Calculated properties

diamond cubic Si [Fd-3m], C on Si's site next to interstitial H, charge 0, spin 1/2, about C3v symmetry, nucleus: Si with 4 Si at 2.34 to 2.36 Å, 3.55 Å from the atom with the most spin, mean of 3 alike
functional: DFT-HSE06
remark: the isotropic part lacks core polarization
smallest-magnitude principal value of the ²⁹Si hyperfine tensor: -31.3 MHz
intermediate-magnitude principal value of the ²⁹Si hyperfine tensor: -33.1 MHz
²⁹Si principal hyperfine coupling constant of largest magnitude: -41.3 MHz